We ran DFT (r2SCAN) on C1 N1 Ta1 Ti1 (No. 31) and found that its formation enthalpy is -1.2 eV atom⁻¹.
When Sc2 Se3 (No. 164) is calculated with rev-vdW-DF2, the formation enthalpy is -1.7 eV atom⁻¹.
When Al1 As3 B1 Ga1 (No. 44) is calculated with LAK, the formation enthalpy is -0.2 eV atom⁻¹.
When Ag1 Au1 In1 Pd1 (No. 47) is calculated with PET-OMat-S (machine-learned potential), the formation enthalpy is -0.3 eV atom⁻¹.
When Ru2Co (P63/mmc) is calculated with optPBE-vdW, the formation enthalpy is 0.2 eV atom⁻¹.
We ran hybrid DFT (HSE06) on BiAlO2S (P4mm) and found that its formation enthalpy is -1.7 eV atom⁻¹.
When La2 N1 Ni1 Pt1 (No. 123) is calculated with MS-B86bl, the formation enthalpy is -0.8 eV atom⁻¹.
When Ge1 Ir1 Ta1 (No. 216) is calculated with RPA@r2SCAN, the formation enthalpy is -0.6 eV atom⁻¹.
When Ge2 S1 Se3 Sn2 (No. 6) is calculated with rev-vdW-DF2 (remark: doubtful: it includes the strain energy of another functional's geometry), the formation enthalpy is -0.4 eV atom⁻¹.
When K1 Sb1 Te2 (No. 99) is calculated with DFT-PBEsol, the formation enthalpy is -0.4 eV atom⁻¹.
When PtPdSn4 (P4/mmm) is calculated with DFT-PBEsol, the formation enthalpy is -0.5 eV atom⁻¹.
We ran DFT (r2SCAN) on Ba2 I6 K1 Tl1 (No. 146) and found that its formation enthalpy is -1.8 eV atom⁻¹.
We ran hybrid DFT (HSE06) on F6 Sr1 V1 (No. 166) and found that its formation enthalpy is -3.5 eV atom⁻¹.
When Ag1 Au2 Cu1 In1 (No. 156) is calculated with DFT-PBEsol, the formation enthalpy is 0.0 eV atom⁻¹.
We ran hybrid DFT (HSE06) on O3 Pd1 Sr1 (No. 182) (remark: doubtful: it includes the strain energy of another functional's geometry) and found that its formation enthalpy is -1.5 eV atom⁻¹.
When Br1 H1 I1 Sc1 (No. 160) is calculated with RPA@r2SCAN (remark: doubtful: it includes the strain energy of another functional's geometry), the formation enthalpy is -1.4 eV atom⁻¹.
We ran MACE-MPA-0 (machine-learned potential) on Na2MnSnI6 (R3) and found that its formation enthalpy is -0.9 eV atom⁻¹.
We ran MACE-MPA-0 (machine-learned potential) on Al1 Mg2 O8 Sc3 (No. 166) and found that its formation enthalpy is -3.3 eV atom⁻¹.
We ran MACE-MPA-0 (machine-learned potential) on Br4 In2 Na1 Rb1 (No. 10) and found that its formation enthalpy is -1.3 eV atom⁻¹.
We ran MS0 on As2 Cd2 Ge2 P1 Sb1 (No. 5) and found that its formation enthalpy is -0.1 eV atom⁻¹.
When S1 Se3 Si1 Sn1 (No. 156) is calculated with rVV10, the formation enthalpy is -0.3 eV atom⁻¹.
We ran hybrid DFT (HSE06) on Hg4 S2 Se1 Te1 (No. 8) and found that its formation enthalpy is -0.2 eV atom⁻¹.
When Al1 Ir1 Ta1 Ti1 (No. 216) is calculated with OFR2 (remark: not the ground state), the formation enthalpy is -0.5 eV atom⁻¹.
We ran HSE06+D3(BJ) on Ce1 I1 N1 (No. 129) and found that its formation enthalpy is -1.9 eV atom⁻¹.